First-principles data

Bi2O2Se (space group I4/mmm), neutral Bi vacancy, 25-atom cell by optB86b-vdW (remark: doubtful: the moment doesn't fit the electron count, so bands are partly filled on this k-mesh) → net spin magnetisation per cell 1.267 μ_B, largest atomic spin magnetic moment 0.130 μ_B
Li2GaAlO4 (space group C2221, orthorhombic), Ti at the Al position, 25% Ti by PBE (remark: doubtful) → net spin magnetisation per cell 0.926 μ_B
SD-Li2PNO2, Si at the P position, 1 in 6 by PBEsol → net spin magnetisation per cell 1 μ_B, largest atomic spin magnetic moment 0.202 μ_B
In2GeSiO7 (space group Cm, monoclinic), Al at the Ge position, 1 in 4 by LDA → net spin magnetisation per cell 1 μ_B, largest atomic spin magnetic moment 0.412 μ_B
BeZnSe2 (space group I-42d, tetragonal), Au at the Zn position, 1 in 8 by PBE (remark: doubtful) → net spin magnetisation per cell 0.221 μ_B, largest atomic spin magnetic moment 0.049 μ_B
GaAl6P7 (space group Cm, monoclinic), Ti at the Al position (site 3 of 6), 1 in 18 by r2SCAN → net spin magnetisation per cell 1 μ_B, largest atomic spin magnetic moment 0.731 μ_B
NaLiNb2O6 (space group R3, rhombohedral), Mg at the Na position, 1 in 4 by PBEsol (remark: doubtful) → net spin magnetisation per cell 0.316 μ_B, largest atomic spin magnetic moment 0.066 μ_B
wurtzite aluminium arsenide (space group P63mc, hexagonal), Ge at the Al position, 5.56% Ge by r2SCAN (remark: doubtful) → net spin magnetisation per cell 0.249 μ_B, largest atomic spin magnetic moment 0.031 μ_B
Nb2O5 (niobia) (space group Pbam, orthorhombic), neutral interstitial F atom, 28-atom cell by r2SCAN → net spin magnetisation per cell 1 μ_B, largest atomic spin magnetic moment 0.807 μ_B
H4FeMnO4 (space group P2/m, monoclinic), Ga at the Mn position, 1 in 4 by rVV10 (remark: not the ground state) → net spin magnetisation per cell 30.07 μ_B, largest atomic spin magnetic moment 4.158 μ_B
InAl3O6 (space group R3, rhombohedral), neutral Al vacancy (site 3 of 3), 40-atom cell by PBE+D4 → net spin magnetisation per cell 3 μ_B, largest atomic spin magnetic moment 0.402 μ_B
HfC (space group P63mc), N substituting for C (site 1 of 2), 25% N by PBE0 (remark: doubtful) → net spin magnetisation per cell 0.199 μ_B, largest atomic spin magnetic moment 0.043 μ_B
MgCdSn2O6 (space group R3, rhombohedral), Ga at the Sn position (site 1 of 2), 1 in 8 by PBEsol → net spin magnetisation per cell 0.999 μ_B, largest atomic spin magnetic moment 0.087 μ_B
spinel zinc aluminum sulfide, neutral Zn vacancy, 28-atom cell by PBEsol (remark: doubtful: the moment doesn't fit the electron count, so bands are partly filled on this k-mesh) → net spin magnetisation per cell 1.21 μ_B, largest atomic spin magnetic moment 0.128 μ_B
CdHgTe2 (space group P-4m2, tetragonal), Au at the Hg position, 1 in 8 by PBE (remark: doubtful) → net spin magnetisation per cell 0.329 μ_B, largest atomic spin magnetic moment 0.035 μ_B
Mg3ZnF8 (space group Pmmm, orthorhombic), Ag at the Mg position (site 3 of 3), 1 in 9 by r2SCAN → net spin magnetisation per cell 1 μ_B, largest atomic spin magnetic moment 0.638 μ_B
LiPdO6Cl (space group P312), neutral H interstitial, 27-atom cell by PBE → net spin magnetisation per cell 1 μ_B, largest atomic spin magnetic moment 0.163 μ_B
NaLiC2 (space group C2), neutral C vacancy (site 3 of 3), 24-atom cell by RPBE → net spin magnetisation per cell 2 μ_B, largest atomic spin magnetic moment 1.552 μ_B
GeSn3O8 (space group Immm, orthorhombic), P at the O position (site 3 of 3), 1 in 16 by PBEsol → net spin magnetisation per cell 1 μ_B, largest atomic spin magnetic moment 0.307 μ_B
BaSr2Ti3O9 (space group P-3m1, trigonal), vanadium at the Ti position (site 1 of 2), 1 in 9 by LDA → net spin magnetisation per cell 0.999 μ_B, largest atomic spin magnetic moment 0.595 μ_B
Mg2SiGeO6 (space group Cm, monoclinic), neutral Mg vacancy (6-fold site), 30-atom cell by PBEsol → net spin magnetisation per cell 2 μ_B, largest atomic spin magnetic moment 0.530 μ_B
K2TaNbO6 (space group Pm), Zr substituting for Ta, 1 in 4 by PBEsol (remark: doubtful) → net spin magnetisation per cell 0.362 μ_B, largest atomic spin magnetic moment 0.032 μ_B
WMoS3Se (space group Cm, monoclinic), Fe at the Mo position (next to 5 S and 1 Se), 1 in 4 by r2SCAN+rVV10 → net spin magnetisation per cell 2 μ_B, largest atomic spin magnetic moment 2.380 μ_B
MnFe2O4 (space group I41/amd), Cr substituting for Fe, 1 in 8 by PBE → net spin magnetisation per cell 14 μ_B, largest atomic spin magnetic moment 3.786 μ_B